{"compound": "CrO2", "space_group": "P-31m", "lab value": "CrO2 (rutile, P42/mnm): density = 4.83 g/cm³", "method": "r2SCAN+U", "density [g/cm³]": 4.97, "energy above competing phases [meV/atom]": 85, "states at Fermi level [per eV per atom]": 0.22}
{"compound": "Ag3Sn5P6", "space_group": "I-43m", "method": "r2SCAN", "density [g/cm³]": 5.62, "cohesive energy [eV/atom]": 3.27}
{"compound": "BaAc2ZnTe5", "space_group": "I4/mcm", "method": "r2SCAN", "density [g/cm³]": 6.72, "energy above competing phases [meV/atom]": 40, "cohesive energy [eV/atom]": 4.06}
{"compound": "FeCo2Si6", "space_group": "P-3m1", "method": "r2SCAN", "density [g/cm³]": 5.01, "energy above competing phases [meV/atom]": 70, "cohesive energy [eV/atom]": 4.97, "states at Fermi level [per eV per atom]": 0.47}
{"compound": "Ge2Te3", "space_group": "R-3", "method": "r2SCAN+D4", "density [g/cm³]": 5.12, "energy above competing phases [meV/atom]": 17}
{"compound": "Tb5S7", "space_group": "C2/m", "method": "r2SCAN+rVV10", "density [g/cm³]": 6.18, "energy above competing phases [meV/atom]": 6, "states at Fermi level [per eV per atom]": 0.11}
{"compound": "Rh3Sn2Bi", "space_group": "P-62m", "method": "r2SCAN", "density [g/cm³]": 10.52, "cohesive energy [eV/atom]": 4.57, "states at Fermi level [per eV per atom]": 0.31}
{"compound": "Ag2ZnO2", "space_group": "P21/c", "method": "r2SCAN", "density [g/cm³]": 6.97, "energy above competing phases [meV/atom]": 64, "cohesive energy [eV/atom]": 3.26}
{"compound": "FeNi4Cu", "space_group": "C2/m", "method": "r2SCAN", "density [g/cm³]": 9.03, "energy above competing phases [meV/atom]": 93, "cohesive energy [eV/atom]": 4.51, "states at Fermi level [per eV per atom]": 1.07}
{"compound": "Si6As8Se3", "space_group": "P31m", "method": "r2SCAN+D4", "density [g/cm³]": 3.93, "energy above competing phases [meV/atom]": 120}
{"compound": "Zr6AlO", "space_group": "R-3", "method": "r2SCAN", "density [g/cm³]": 6.18, "energy above competing phases [meV/atom]": 89, "cohesive energy [eV/atom]": 5.90, "states at Fermi level [per eV per atom]": 0.87}
{"compound": "Bi2In2Te5", "space_group": "P-3m1", "method": "rev-vdW-DF2", "density [g/cm³]": 6.65, "energy above competing phases [meV/atom]": 3}
{"compound": "KHg2NbMo2Te3Se3", "space_group": "P31m", "method": "r2SCAN+rVV10", "density [g/cm³]": 7.47}
{"compound": "Ca2V2O7", "space_group": "C2/m", "method": "r2SCAN", "density [g/cm³]": 3.02, "energy above competing phases [meV/atom]": -47, "cohesive energy [eV/atom]": 6.05}
{"compound": "Ho2NiB10", "space_group": "Pbam", "method": "r2SCAN", "density [g/cm³]": 6.56, "energy above competing phases [meV/atom]": -12, "states at Fermi level [per eV per atom]": 0.15}
{"compound": "HgBe3I8", "space_group": "Cc", "method": "r2SCAN", "density [g/cm³]": 2.26, "energy above competing phases [meV/atom]": 22, "cohesive energy [eV/atom]": 2.40}